DFT results

Q: What does DFT-r2SCAN give for KAl3SnBiSb3 (space group P3m1)?
A: The net moment is 0.0 μB/atom.

Q: What does DFT-r2SCAN give for TiNbMn2Ni4Sb4 (space group I-4)?
A: The net moment is 0.8 μB/atom.

Q: What does DFT-r2SCAN give for PtSnO4 (space group Cmmm)?
A: The net moment is 0.0 μB/atom.

Q: What does DFT-r2SCAN give for LiLuPt3Be13 (space group P3m1)?
A: The net moment is 0.0 μB/atom.

Task: estimate the r²SCAN+U result for Hg2TiO4 (space group Fddd).
Answer: net moment 0.0 μB/atom

Q: What does DFT-HSE06 give for Y3Mg3N5 (space group P63/mmc)?
A: The net moment is 0.0 μB/atom.

Task: estimate the DFT-r2SCAN result for LiPt4InBi3 (space group P-6m2).
Answer: net moment 0.0 μB/atom

Q: What does DFT-r2SCAN give for PbCd2TiO6 (space group R3)?
A: The net moment is 0.0 μB/atom.

Task: estimate the DFT-r2SCAN result for NbAl (space group P4/mmm).
Answer: net moment 0.0 μB/atom

Task: estimate the r²SCAN+U result for Ca4FeO5 (space group C2/m) (remark: the magnetic order is undecided).
Answer: net moment 0.4 μB/atom

Q: What does DFT-r2SCAN give for SnTe (space group P213)?
A: The net moment is 0.0 μB/atom.

Q: What does r²SCAN+rVV10 give for Y4BiMgSe4 (space group I4/m)?
A: The net moment is 0.0 μB/atom.

Task: estimate the DFT-r2SCAN result for V2Zn (space group Fmmm).
Answer: net moment 0.0 μB/atom

Q: What does DFT-r2SCAN give for MgWMo2N6 (space group R3m)?
A: The net moment is 0.0 μB/atom.

Q: What does HSE06+D3 give for TaW2ReS8 (space group Amm2)?
A: The net moment is 0.0 μB/atom.

Task: estimate the DFT-r2SCAN result for PbSn2O6 (space group Pbcn).
Answer: net moment 0.0 μB/atom

Task: estimate the DFT-PBEsol result for K5Li2Sr2Te3 (space group P-3m1).
Answer: net moment 0.0 μB/atom

Q: What does DFT-r2SCAN give for La2BeO4 (space group P21/c)?
A: The net moment is 0.0 μB/atom.

Task: estimate the DFT-r2SCAN result for NaLiCaPd2 (space group Pnma).
Answer: net moment 0.0 μB/atom

Q: What does DFT-r2SCAN give for TcGe (space group Pnma)?
A: The net moment is 0.0 μB/atom.

Task: estimate the DFT-r2SCAN result for ScTaCN (space group R3m).
Answer: net moment 0.0 μB/atom

Q: What does DFT-r2SCAN give for YCu3Sc2S6 (space group Pnma)?
A: The net moment is 0.0 μB/atom.

Q: What does DFT-r2SCAN give for TlSe-type InGaSe2 (space group I4/mcm)?
A: The net moment is 0.0 μB/atom.

Q: What does BEEF-vdW give for ordered K0.5Na0.5Au2 (space group F-43m)?
A: The net moment is 0.0 μB/atom.